Ca2CuTaO6 (P2_1/c)
functional: r2SCAN+U with independent particles and r2SCAN+U's gap, where absorption reaches 1 per μm
threshold energy hν for an absorption coefficient of 1 per micron: 1.40 eV

Ga2As2H2ICl (P3m1)
functional: r2SCAN with independent particles and HSE06's gap, where absorption reaches 1 per μm
threshold energy hν for an absorption coefficient of 1 per micron: 1.50 eV

Ge15Si3Se28S8 (P222), gap: own, wavelength: 589, thickness: 500
functional: r2SCAN with independent particles and HSEsol's gap, where absorption reaches 1 per μm
remark: by direct transitions alone, 0.20 eV above the indirect gap
threshold energy hν for an absorption coefficient of 1 per micron: 2.13 eV

LiLaGaNbN4 (P3_1)
functional: r2SCAN with independent particles and HSE06's gap, where absorption reaches 1 per μm
remark: by direct transitions alone, 0.36 eV above the indirect gap
threshold energy hν for an absorption coefficient of 1 per micron: 3.85 eV

TaW12ReS28 (Pm)
functional: r2SCAN with independent particles and HSE06's gap, where absorption reaches 1 per μm
remark: by direct transitions alone, 0.76 eV above the indirect gap
threshold energy hν for an absorption coefficient of 1 per micron: 2.30 eV

Hg2CdSeS2 (Cmc2_1)
functional: r2SCAN+rVV10 with independent particles and HSE06's gap, where absorption reaches 1 per μm
threshold energy hν for an absorption coefficient of 1 per micron: 0.87 eV

Ge2O3Se (C2)
functional: r2SCAN with independent particles and HSE06's gap, where absorption reaches 1 per μm
remark: by direct transitions alone, 0.29 eV above the indirect gap
threshold energy hν for an absorption coefficient of 1 per micron: 3.91 eV

CaIrO3-type Fe2O3
functional: r2SCAN+U with independent particles and r2SCAN+U's gap, where absorption reaches 1 per μm
remark: by direct transitions alone, 0.47 eV above the indirect gap
threshold energy hν for an absorption coefficient of 1 per micron: 2.03 eV

Zn3Ge2Te5 (R3m)
functional: r2SCAN with independent particles and HSE06's gap, where absorption reaches 1 per μm
remark: by direct transitions alone, 0.06 eV above the indirect gap
threshold energy hν for an absorption coefficient of 1 per micron: 1.28 eV

ordered In0.5Ga0.5O (I4/mcm)
functional: r2SCAN with independent particles and HSE06's gap, where absorption reaches 1 per μm
remark: by direct transitions alone, 0.38 eV above the indirect gap
threshold energy hν for an absorption coefficient of 1 per micron: 1.58 eV

LiBO2 (C2/m), gap: HSE06, wavelength: 589, thickness: 500
functional: r2SCAN with independent particles and HSE06's gap, where absorption reaches 1 per μm
remark: by direct transitions alone, 0.65 eV above the indirect gap
threshold energy hν for an absorption coefficient of 1 per micron: 7.52 eV

CoFe2TcO6 (R3)
functional: r2SCAN+U with independent particles and r2SCAN+U's gap, where absorption reaches 1 per μm
threshold energy hν for an absorption coefficient of 1 per micron: 1.46 eV

HgZn5Si6As12 (I-4), gap: own, wavelength: 800, thickness: 500
functional: r2SCAN with independent particles and r2SCANh's gap, where absorption reaches 1 per μm
threshold energy hν for an absorption coefficient of 1 per micron: 2.03 eV

BaGeO2 (Cmcm), gap: HSE06, wavelength: 589, thickness: 500
functional: r2SCAN with independent particles and HSE06's gap, where absorption reaches 1 per μm
remark: by direct transitions alone, 0.03 eV above the indirect gap
threshold energy hν for an absorption coefficient of 1 per micron: 1.34 eV

Ta2V4O9 (Pbcn)
functional: r2SCAN+U with independent particles and r2SCAN+U's gap, where absorption reaches 1 per μm
remark: by direct transitions alone, 0.08 eV above the indirect gap
threshold energy hν for an absorption coefficient of 1 per micron: 1.80 eV

ZnBe4(CN2)5 (I-4), gap: HSE06, wavelength: 355, thickness: 500
functional: r2SCAN with independent particles and HSE06's gap, where absorption reaches 1 per μm
remark: by direct transitions alone, 0.47 eV above the indirect gap
threshold energy hν for an absorption coefficient of 1 per micron: 5.53 eV